PtAl (space group P213, no. 198), 0.2 at.% excess Pt by PBEsol + transition-state theory with r2SCAN vibrations (remark: the same calculation in r2SCAN missed its lab check on diffusion in compounds; a lower path may exist) → local Arrhenius slope at 300 °C, as an activation energy, of the net-transport (not tracer) diffusivity of Al 2.12 eV, base-10 logarithm of the net-transport diffusion coefficient of aluminum, as distinct from its tracer value, in cm²/s at 100 °C -31.2, base-10 logarithm of the net-transport diffusion coefficient of aluminum, as distinct from its tracer value, in cm²/s at 300 °C -21.3, base-10 logarithm of the net-transport diffusion coefficient of aluminum, as distinct from its tracer value, in cm²/s at 400 °C -18.5
Zn and Si co-doped wurtzite AlN (8.33% and 8.33% of cation sites, respectively), (0001) film at 0% biaxial strain, one quasi-random Al40Zn4Si4N48 cell, single domain by LDA (remark: the same calculation in r2SCAN+rVV10 missed its lab check) → clamped-film piezoelectric coefficient d33,f along the film normal 4.18 pm/V
CoH(PF3)* → CoH* + PF3* on Co/Si-terminated CoSi(100) by r2SCAN+rVV10//rev-vdW-DF2 (remark: the same calculation in rev-vdW-DF2 missed its lab check; the energy of spin polarization is rev-vdW-DF2's; no saddle, as the path falls straight to the products; the slab's lower magnetic state isn't used) → E_max(proposed path) − E(adsorbed reactant) 0.06 eV
wurtzite zinc monoxide (space group P63mc, no. 186), Cu_Zn–V_Zn complex, charge -1, spin 1, about Cs symmetry, nucleus: Cu with 4 O at 1.82 to 1.93 Å, part of the defect and with the most spin by r2SCAN on HSE06 geometries → atomic spin population (Voronoi partitioning) 0.886 electrons
polar orthorhombic hafnium(IV) oxide (space group Pca21, no. 29), Li_Hf center, with the pure elements as reservoirs by rev-vdW-DF2 with HSE06 band edges (remark: not checked against measurements) → energy of defect formation with the Fermi level at the gap centre 5.77 eV, most stable charge state with the Fermi level at midgap -3 e
Si–O bond scission in Si(CH3)(OH)2–OSiH3 (low-k SiCOH cluster model) by HF together with H3O⁺ in water, 3 further explicit waters, etchant at 1 mol/L, its parts already together, an alternative to the lowest path found, associative path by r2SCAN-D4/SMD//B3LYP-D4 (remark: this method missed its lab check) → Gibbs free energy of activation ΔG‡ at 25 °C for the greatest climb from the reactants or any previously reached minimum 62.3 kJ mol⁻¹
a-InGaZnO4 at a low density of 4.75 g/cm³, O atom (bonded to 2 In and 1 Zn; 2.16 Å from the defect) at interstitial H (charge +1; as a hydroxyl; nearest metals Ga at 2.4 Å, In at 2.7 Å, Zn at 2.9 Å, In at 2.9 Å and Zn at 3.2 Å) by LAK on r2SCAN geometries (remark: such values missed their lab check; a learned potential made the glass) → ¹⁷O quadrupolar coupling constant C_Q -3.19 MHz
amorphous indium gallium zinc oxide with an atomic ratio of In:Ga:Zn = 5:1:6, In atom (bonded to 5 O at 2.03 to 2.18 Å), defect-free, quenched sample 4 by HSE06 on r2SCAN geometries (remark: such values missed their lab check, which had only other elements; a learned potential made the glass) → ¹¹⁵In quadrupolar coupling constant C_Q 122 MHz
bare Mo(110) surface, reaction Ru(EtCp)2 → Ru(EtCp)* + EtCp* (Ru(EtCp)2 = bis(ethylcyclopentadienyl)ruthenium) at a full inhibitor layer of butylphosphonic acid (bound by BuPO3H2 → PC4H10O3* + ½ H2; 5.9 per nm²), less one molecule per cell,, 1.54 nm² cell, gas at 10 Pa by transition-state theory on optB88-vdW//r2SCAN+rVV10 (remark: not checked against measurements; a surface atom is drawn up, over an unknown barrier; from a constrained structure, not a true saddle; its electronic state is in doubt; the reference layer relaxed to a lower form; with estimated vibrations) → base-10 logarithm of the unimolecular rate constant from the adsorbed state in s⁻¹ at 250 °C -69.3
beta-gallium sesquioxide, Mo_Ga center, in its lowest form at each charge by DD-r2SCAN (remark: not checked against measurements) → relaxation volume in charge state +1 with the Fermi level at the valence band maximum 5.0 Å^3, relaxation volume in charge state +1 with the Fermi level at the conduction band minimum 12.2 Å^3
reaction Ge(SiH3)(OH)2-SiH3 + HO2⁻ (aq, Ge-Si cleavage, anion O-O bond kept, SiGe cluster model), 3 further explicit waters, etchant at 1 mol/L, associative path by ωB97M-V/SMD//B3LYP-D4 (remark: this method missed its lab check; ωB97M-V's barriers for Ge and SiGe are far above those from measured etch rates) → Gibbs free energy of activation ΔG‡ at 25 °C for the greatest climb from the reactants or any previously reached minimum 88.5 kJ mol⁻¹, per-bond log10 TST rate (rate in s⁻¹) for 1 M etchant at T = 25 °C -2.7, log10 of the bimolecular Eyring rate constant per bond (L mol⁻¹ s⁻¹, 25 °C, dilute limit) -2.7
amorphous In-Ga oxide (In:Ga = 3:1), O atom (bonded to 4 In; 3.04 Å from the defect) at an O vacancy holding two H (charge +2; as one H on metal and a hydroxyl; the missing O was bonded to 3 In; nearest metals In at 1.8 Å, In at 2.2 Å, In at 2.3 Å, In at 3.7 Å and In at 3.7 Å) by r²SCAN (remark: such values missed their lab check; a learned potential made the glass) → ¹⁷O quadrupolar coupling constant C_Q 0.21 MHz, EFG asymmetry parameter η 0.75
pristine Ag(111), ordered monolayer of the phosphonic acid C8H19O3P (R-PO(OH)2 → RPO3H* + ½ H2, R = octyl), 4.63 molecules per nm², 1 per cell by r2SCAN+rVV10 on rev-vdW-DF2 geometries (remark: this kind of calculation missed its lab check; such changes were mostly too negative) → change in work function after coating (Δφ) -0.72 eV
W adatom on free-standing 1L 1H-MoTe2 with one V_Mo point defect by HSE06+rVV10 on r2SCAN+rVV10 geometries (remark: not checked against measurements; a trap on the path costs more to leave; leaving the opening costs more) → through-plane migration barrier across the sheet from the landing site 0.01 eV
amorphous indium-zinc oxide (2:1 In:Zn), Zn atom (neighbours O at 1.90, 1.97, 1.99 and 2.02 Å; nearest metal Zn at 2.78 Å; 2.25 Å from the defect) at an O vacancy (charge +2; the missing O was bonded to 3 In and 1 Zn; nearest metals In at 2.1 Å, In at 2.2 Å, Zn at 2.3 Å, In at 2.7 Å and Zn at 3.2 Å) by LAK on r2SCAN geometries (remark: such values missed their lab check; a learned potential made the glass; includes a lasting rearrangement of the glass) → ⁶⁷Zn quadrupole coupling constant (C_Q) -13.5 MHz, EFG asymmetry parameter η 0.87
BOH* → OH* + B* on W(110) by optB88-vdW//rev-vdW-DF2 (remark: not checked against measurements) → reaction energy at infinite separation of the adsorbed species 0.12 eV
gas-phase reaction Ga(OMe)3 → Ga(OMe)2 + OMe by ωB97M-V//PBE0-D3(BJ) (remark: not checked against measurements) → enthalpy of bond dissociation at 298 K 354.0 kJ mol⁻¹, Gibbs free energy of reaction at 298 K and 1 bar 303 kJ mol⁻¹, Gibbs free energy of reaction at 500 K and 1 bar 267 kJ mol⁻¹, Gibbs free energy of reaction at 700 K and 1 bar 231 kJ mol⁻¹
wurtzite GaN (space group P63mc), Ta on Ga's site, charge +2, no free-carrier scattering, averaged over directions by HSE06 (partly with r2SCAN force constants) + T-matrix and Boltzmann transport (remark: the same calculation in r2SCAN missed its lab check on dopants that give free carriers; the defect's scattering is probably a little low; from a small supercell, whose images affect the defect strongly) → concentration of defects at which the phonon thermal conductivity at room temperature falls by 10% 5e+18 cm⁻³, concentration of defects at which the phonon thermal conductivity at room temperature falls by 50% 6.8e+19 cm⁻³
gaseous IrOBr, name: bromooxoiridium by B2GP-PLYP-D3(BJ)//ωB97X-D3(BJ) (remark: not checked against measurements; spin-contaminated) → first adiabatic ionization energy 9.92 eV
amorphous indium gallium zinc oxide with an atomic ratio of In:Ga:Zn = 3:1:1, Ga atom (bonded to 4 O; 3.31 Å from the defect) at an O vacancy holding one H (charge +1; as H on metal; the missing O was bonded to 1 In and 3 Zn; nearest metals In at 2.0 Å, Zn at 2.1 Å, Zn at 2.2 Å, Zn at 2.7 Å and Zn at 3.2 Å) by HSE06 on r2SCAN geometries (remark: such values missed their lab check; a learned potential made the glass) → quadrupole interaction constant C_Q of the ⁷¹Ga nucleus -24.9 MHz
MgPt5As (space group P4/mmm), r2SCAN structure by LAK + Boltzmann transport with a constant mean free path (remark: the same calculation in r2SCAN missed its lab check) → apparent carrier concentration from the magnitude of the mean Hall coefficient at 295 K 1.49 ×10²² cm⁻³, Hall mobility at 295 K normalized to a 1 nm mean free path 2.53 cm2/V·s
wurtzite ZnO with Mg on 16.7% of the cation sites, (0001) film at -3% biaxial strain, one quasi-random Zn40Mg8O48 cell, uniform polarization reversal through the layered hexagonal structure by LDA → Ps = ΔP/2 along the c axis 100.5 μC cm⁻²
reaction RuOF(g) + e⁻ → RuO⁺(g) + F(g) + 2e⁻ by PBE0-D3(BJ)//ωB97X-D3(BJ) (remark: not checked against measurements; a ground state's spin is unsure) → thermochemical threshold at 0 K 13.22 eV
α-germanium(II) telluride, Pt_Ge center by r2SCAN+rVV10 (remark: the spin is unsure) → unpaired electron count at charge 0 0.0, unpaired electron count at charge -1 1, unpaired electron count at charge -2 0.0